DFT results

Sr3Pd2Sb3 (space group Cmcm) by DFT-r2SCAN -> volume 27 A^3/atom
Sr7CrSn8F48 (space group I4/mmm) by r²SCAN0 -> volume 20 A^3/atom